hybrid DFT (HSE06) predicts that a Cl dopant on an As site in luzonite-type AlAs$_4$Ga$_3$ (ordered phase of the alloy) has a shortest Cl–Al separation, defect charge 0 of 2.25 angstrom and a magnitude of the Cl displacement from its lattice site for defect charge 0 of 0.97 angstrom.